Calculated properties

ωB97M-V/SMD//B3LYP-D4 predicts that the first intermediate in the aqueous oxidation of the Si-As bond of Si(OH)3-AsH2 (a cluster model of arsenic-doped silicon) by peracetic acid (3 further explicit waters, etchant at 1 mol/L, multistep oxidation; at this point: with the bond whole after the oxidant has split) has a Wiberg index of the scissile Si–As bond to the leaving group of 0.65, a central Si atomic charge (IAO) of 1.72 e and a leaving As atom charge (IAO) of 0.84 e.
ωB97M-V/SMD//B3LYP-D4 predicts that the first transition state in the aqueous oxidation of the Si-As bond of Si(OH)3-AsH2 (a cluster model of arsenic-doped silicon) by peracetic acid (3 further explicit waters, etchant at 1 mol/L, multistep oxidation; at this point: As-O forms and O-O breaks) has a Wiberg index of the scissile Si–As bond to the leaving group of 0.85, a central Si atomic charge (IAO) of 1.65 e and a leaving As atom charge (IAO) of -0.02 e.